Computed values

formula & space group & theory & result \\
\hline
MnFe$_{2}$Zn$_{6}$ intermetallic & C2/m & r²SCAN & electric field gradient V$_{zz}$ at Mn -6.32 ×10²¹ V/m²; asymmetry parameter of the electric field gradient at Mn 0.33; magnitude of e²qQ/h at the Mn site 50.4 MHz; frequency of the uppermost Mn NQR line 14.8 MHz; electric field gradient V$_{zz}$ at Fe 3.52 ×10²¹ V/m²; asymmetry parameter of the electric field gradient at Fe 0.18 \\
CaCuZn11 & C2/m & r²SCAN & color coordinate L* 88; colour parameter a* 0.00; b* coordinate in CIELAB colour space 0.00; C*$_{ab}$ 0.00 \\
Ca$_{2}$Pt$_{4}$GeSb$_{3}$ & P$\bar{4}$m2 & r²SCAN & E$_{f}$ -0.77 eV per atom \\
CdInAsS & R3m & r2SCAN+rVV10 shifted to the HSE06 gap & refractive index at 589 nm (E ⊥ c) 3.11; refractive index along the c axis at 589 nm 2.99 \\
Ba$_{3}$RhCu intermetallic & P2$_{1}$/m & r²SCAN & electric field gradient V$_{zz}$ at Rh -4.50 ×10²¹ V/m²; asymmetry parameter of the electric field gradient at Rh 0.49; electric field gradient V$_{zz}$ at Cu -4.67 ×10²¹ V/m²; asymmetry parameter of the electric field gradient at Cu 0.21; magnitude of e²qQ/h at the Cu site 24.8 MHz; frequency of the uppermost Cu NQR line 12.5 MHz \\
In$_{4}$(P$_{2}$S$_{6}$)$_{3}$ & P2$_{1}$/c & r2SCAN+rVV10 & d$_{NN}$(P–S) 2.01 Å; d$_{NN}$(In–S) 2.57 Å \\
titanium palladium antimonide TiPdSb & Pnma & r²SCAN & average Ti Bader charge 1.31 e; average Pd Bader charge -0.68 e; average Sb Bader charge -0.62 e \\
La$_{3}$Pd$_{3}$Ga intermetallic & C2/m & r²SCAN & V/N 24.4 Å³/atom \\